| formula | symmetry | method | n_max at 1550 nm |
|---|---|---|---|
| wurtzite aluminum antimonide | P6₃mc, hexagonal | r2SCAN+rVV10 with the gap of HSE06, with independent particles | 3.24 |